Calculated properties

* Ca₃SnO (100) (Pm-3m) covered by NbN (100) (Fm-3m): r2SCAN+rVV10 (remark: this method failed a lab check: work of separation) work of separation W_sep 1.09 J/m2
* Zr₃Si₂ contact to Si (100), with Pd segregated at the interface: r2SCAN with HSE06 band edges (remark: this method failed its lab check) electron injection barrier 0.20 eV, hole injection barrier 0.92 eV
* MoSeTe/WSe₂ vdW heterojunction: HSE06 with r2SCAN's spin-orbit shift calculated Eg(WSe₂) 1.720 eV, calculated Eg(MoSeTe) 1.592 eV
* LiYF₄ (112) covered by Pt (111): r2SCAN+rVV10 interfacial distance 2.27 Å
* ZnS (110) (F-43m) covered by In₄Sn₃O₁₂ (100) (P-1): r2SCAN+rVV10 work of separation W_sep 0.87 J/m2, minimum atom–atom distance between film and substrate 1.94 Å, interface dipole barrier -0.57 eV
* Sn-terminated Ti₂SnC (0001) covered by Mo (110): r2SCAN+rVV10 work of separation W_sep 3.48 J/m2, effective work of adhesion min(W_sep, 2γ_metal) 3.48 J/m2, equilibrium contact angle 88 °, interfacial distance 2.38 Å
* PtTeSe/WS₂ vdW heterojunction: HSE06 with r2SCAN's spin-orbit shift calculated Eg(WS₂) 2.044 eV, calculated Eg(PtTeSe) 1.131 eV
* junction between β-Al₁.₂₅In₀.₂₅Ga₀.₅O₃ and β-(In₀.₁₂₅Ga₀.₈₇₅)₂O₃, strained to β-Ga₂O₃ (001): a dielectric-dependent hybrid + spin-orbit coupling conduction band offset (β-(In0.125Ga0.875)2O3 relative to β-Al1.25In0.25Ga0.5O3) -0.834 eV, calculated Eg(β-Al₁.₂₅In₀.₂₅Ga₀.₅O₃) 5.923 eV, calculated Eg(β-(In0.125Ga0.875)2O3) 4.863 eV
* junction between AlGaN (81.25% Al) and AlGaN (37.5% Al), strained to AlN (0001): HSE06 + spin-orbit coupling (remark: this method failed a lab check: barrier for holes) valence band offset (Al₀.₈₁₂₅Ga₀.₁₈₇₅N relative to Al₀.₃₇₅Ga₀.₆₂₅N) -0.423 eV
* PbZr0.5Sn0.5O3/LaScO3 on PbZr0.5Sn0.5O3(001): a dielectric-dependent hybrid + spin-orbit coupling valence band offset (PbZr₀.₅Sn₀.₅O₃ relative to LaScO₃) 0.694 eV, calculated Eg(PbZr₀.₅Sn₀.₅O₃) 3.577 eV, calculated Eg(LaScO₃) 6.103 eV
* MgCN₂ (01-12) (R-3m) covered by Co (100) (Fm-3m): r2SCAN+rVV10 with HSE06 band edges (remark: this method failed a lab check: a barrier's change between two metals on one substrate) electron injection barrier 2.33 eV, hole injection barrier 2.69 eV
* a-SiO₂ with a CuTc metal gate: r2SCAN with HSE06 band edges (remark: a learned potential made the glass; doubtful) hole injection barrier 5.002 eV
* P41212 Ti5Si4(101) on P4/mbm Nb3Si2(100): r2SCAN+rVV10 work of separation W_sep 3.86 J/m2, minimum atom–atom distance between film and substrate 2.45 Å, CPD 1.03 eV
* a-Al₂O₃ with a crystalline IrNb metal gate, with 2 interfacial O atoms per nm²: r2SCAN with HSE06 band edges (remark: a learned potential made the glass; doubtful) hole injection barrier 3.989 eV
* HfSi₂ contact to Si (111), with Te segregated at the interface: r2SCAN with HSE06 band edges (remark: this method failed its lab check) electron injection barrier 0.33 eV, hole injection barrier 0.79 eV
* Si₃Ge (110) (P-4m2) [diamond structure (100)] covered by SrSnO₃ (010) (Pnma): r2SCAN+rVV10 minimum atom–atom distance between film and substrate 1.73 Å, interface dipole barrier -0.94 eV